## WMo6C7 (Cm)
PET-OMat-S (machine-learned potential) results
B0: 350 GPa

## IrPd3Si4 (Pm)
SevenNet-l3i5 (machine-learned potential) results
B0: 157 GPa

## Cu2 Ni1 Pt1 (Pmm2, #25)
MACE-MPA-0 (machine-learned potential) results
B0: 168 GPa

## ordered Ta0.5Nb0.5Ru (P4/mmm, #123)
DFT-PBEsol results
B0: 255 GPa

## zinc-blende germanium carbide
DFT-r2SCAN results
remark: doubtful
B0: 187 GPa

## CuInSe2 (R3m)
PET-OMat-S (machine-learned potential) results
B0: 50 GPa
experiment: CuInSe2 (chalcopyrite, I-42d): bulk modulus = 62 GPa

## Co3 Fe1 Ni4 (P2/m, #10)
EAM (force field) results
B0: 171 GPa

## Ca1 Si6 (Cmcm, #63)
PET-OMat-S (machine-learned potential) results
B0: 71 GPa